Calculated properties

* K2SI3Br3 in Fmm2, +2.4% biaxial strain in the (001) plane: PBEsol electron effective mass 0.22 m_0
* LiHfIrGe in F-43m: HSE06 electron effective mass 0.82 m_0
* SnGe6Se3Te4 in No. 160, +1.5% biaxial strain in the (0001) plane: r2SCAN+rVV10 (remark: doubtful) electron effective mass 0.18 m_0
* AgCN in No. 160, -1% biaxial strain in the (11-20) plane: LDA (remark: doubtful: it relaxed to a cell whose proportions differ from the given one's by over 8%) electron effective mass 0.47 m_0
* TiCe2O6 in No. 164: PBEsol (remark: doubtful) electron effective mass 3.95 m_0
* C7H7ClO4 in No. 2, at 0.5 GPa: r2SCAN+D3(BJ) (remark: doubtful: two programs disagree under rVV10) electron effective mass 6.34 m_0
* SrCaF4 in P4/mmm, -2% biaxial strain in the (001) plane: HSE06 electron effective mass 0.57 m_0
* SbOBr in No. 129, +3% biaxial strain in the (001) plane: HSE06+D3 electron effective mass 0.34 m_0
* rock-salt CdS: SCAN electron effective mass 0.23 m_0 [measured: CdS (P63mc): electron mass = 0.2 m_e (300 K)]
* PbMg2O3 in Immm: mBJ electron effective mass 0.35 m_0
* GeSe2 in No. 122, +1.6% biaxial strain in the (001) plane: rVV10 (remark: doubtful: it relaxed to a cell whose proportions differ from the given one's by over 8%) electron effective mass 0.52 m_0
* C6H6Br2N2O in P-1: LDA (remark: doubtful) electron effective mass 5.73 m_0
* C10H10F6ClN2P in No. 12, +4.5% shear strain between [100] and [010]: rVV10 (remark: doubtful) electron effective mass 3.80 m_0
* TiHfYKO6 in No. 216, at 4 GPa: HSE06 electron effective mass 0.50 m_0
* LaRbSe2 in No. 166: HSE06 electron effective mass 0.55 m_0
* C7H6IN3O4S2 in P1: r2SCAN+D3(BJ)-ATM (remark: doubtful) electron effective mass 4.73 m_0